DFT results

[harmonic transition-state theory on rev-vdW-DF2] H2* + Br* → HBr* + H* on Al3Sc (111), mixed Al–Sc terminated surface (remark: this method missed its lab check on barriers): log10 of the forward rate constant in s⁻¹ at 200 °C, per site at unit coverages = -1.2, log10 of the forward rate constant in s⁻¹ at 300 °C, per site at unit coverages = 1.3, log10 of the forward rate constant in s⁻¹ at 400 °C, per site at unit coverages = 3.0, lg(k_rev/s⁻¹) at 300 °C, site-normalised, unit coverages = 12.4
[harmonic transition-state theory on r2SCAN+rVV10//rev-vdW-DF2] reaction Ru(C2H5)Cp(CO)* → Ru(C2H5)(Cp)* + CO* on Ru(10-11) (remark: the same calculation in rev-vdW-DF2 missed its lab check on barriers; a bond is so stretched that an adsorbate may be little more than its pieces; the barrier may be far too high, as the path may not begin at the reactant's lowest pose; the path may not begin at the reactant's pose): log10 of the forward rate constant in s⁻¹ at 200 °C = 2.4, log10 of the forward rate constant in s⁻¹ at 300 °C = 4.2, log10 of the forward rate constant in s⁻¹ at 400 °C = 5.4
[harmonic transition-state theory on rev-vdW-DF2] elementary step CNH* + * → NH* + C* on Ir(111) (remark: this method missed its lab check on barriers): log10 of the forward rate constant in s⁻¹ at 200 °C = -7.5, log10 of the forward rate constant in s⁻¹ at 300 °C = -4.2, log10 of the forward rate constant in s⁻¹ at 400 °C = -2.0, lg(k_rev/s⁻¹) at 300 °C, site-normalised, unit coverages = -4.7
[harmonic transition-state theory on optB88-vdW//rev-vdW-DF2] reaction Mo((CH3)3CN)2(N(CH3)2)2* → Mo((CH3)3CN)2(N(CH3)2)* + N(CH3)2* on Mo(110) precovered with 3.4 C2H5 per nm², surface cell area 1.75 nm² (remark: the same calculation in rev-vdW-DF2 missed its lab check on clean surfaces' barriers; the layer rearranges into a higher form than its reference, and a lower one may exist; the barrier may be too high, as the path starts above the reactants' lowest state; may be too fast, as any rise to the separated fragments isn't counted): log10 of the forward rate constant in s⁻¹ at 200 °C = 8.3, log10 of the forward rate constant in s⁻¹ at 300 °C = 9.3, log10 of the forward rate constant in s⁻¹ at 400 °C = 10.0
[harmonic transition-state theory on r2SCAN+rVV10//rev-vdW-DF2] the reaction BHOC(CF3)(CHC(CF3)(O))* → hfac* + BH* on Rh(211), hfac: hexafluoroacetylacetonate (remark: the same calculation in rev-vdW-DF2 missed its lab check on barriers; the slab's lower magnetic state isn't used; further bonds break past the saddle): log10 of the forward rate constant in s⁻¹ at 200 °C = 5.0, log10 of the forward rate constant in s⁻¹ at 300 °C = 6.4, log10 of the forward rate constant in s⁻¹ at 400 °C = 7.3, lg(k_rev/s⁻¹) at 300 °C, site-normalised, unit coverages = 5.2
[harmonic transition-state theory on optB88-vdW//rev-vdW-DF2] surface decomposition of CCCC(CF)O* to CCCC(C)O* + F* on the Al termination of θ-CuAl2(001) (remark: the same calculation in rev-vdW-DF2 missed its lab check on barriers; the surface itself rearranges): log10 of the forward rate constant in s⁻¹ at 200 °C = 13.0, log10 of the forward rate constant in s⁻¹ at 300 °C = 13.1, log10 of the forward rate constant in s⁻¹ at 400 °C = 13.1, lg(k_rev/s⁻¹) at 300 °C, site-normalised, unit coverages = -6.7
[harmonic transition-state theory on r2SCAN+rVV10//rev-vdW-DF2] scission of surface-bound CCCCC into surface-bound CCCC and a carbon adatom on the Si termination of NiSi2(111) (remark: the same calculation in rev-vdW-DF2 missed its lab check on barriers; the surface itself rearranges): log10 of the forward rate constant in s⁻¹ at 200 °C = -9.3, log10 of the forward rate constant in s⁻¹ at 300 °C = -5.6, log10 of the forward rate constant in s⁻¹ at 400 °C = -2.9, lg(k_rev/s⁻¹) at 300 °C, site-normalised, unit coverages = 9.6
[harmonic transition-state theory on optB88-vdW//rev-vdW-DF2] surface reaction CH2NH_ads → CH2_ads + NH_ads on tetragonal MoSi2(112), Si termination (remark: the same calculation in rev-vdW-DF2 missed its lab check on barriers; the surface itself rearranges): log10 of the forward rate constant in s⁻¹ at 200 °C = -0.1, log10 of the forward rate constant in s⁻¹ at 300 °C = 2.3, log10 of the forward rate constant in s⁻¹ at 400 °C = 3.9, lg(k_rev/s⁻¹) at 300 °C, site-normalised, unit coverages = -3.7, base-10 logarithm of the reactive sticking coefficient at 300 °C = -0.5
[harmonic transition-state theory on r2SCAN+rVV10//rev-vdW-DF2] the reaction SiF3CH3* → SiF2CH3* + F* on Si-terminated PtSi(011) (axes b < a < c) (remark: the same calculation in rev-vdW-DF2 missed its lab check on barriers): log10 of the forward rate constant in s⁻¹ at 200 °C = 2.2, log10 of the forward rate constant in s⁻¹ at 300 °C = 3.9, log10 of the forward rate constant in s⁻¹ at 400 °C = 5.1, lg(k_rev/s⁻¹) at 300 °C, site-normalised, unit coverages = -5.8, base-10 logarithm of the reactive sticking coefficient at 300 °C = -8.9
[harmonic transition-state theory on r2SCAN+rVV10//rev-vdW-DF2] the reaction Al(CH3CH(CH2)CH3)2F* → Al(CH3CH(CH2)CH3)F* + CH3CH(CH2)CH3* on Al/Rh-terminated RhAl(110) (remark: the same calculation in rev-vdW-DF2 missed its lab check on barriers): log10 of the forward rate constant in s⁻¹ at 200 °C = 8.7, log10 of the forward rate constant in s⁻¹ at 300 °C = 9.4, log10 of the forward rate constant in s⁻¹ at 400 °C = 10.0, lg(k_rev/s⁻¹) at 300 °C, site-normalised, unit coverages = 8.7, base-10 logarithm of the reactive sticking coefficient at 300 °C = 0.0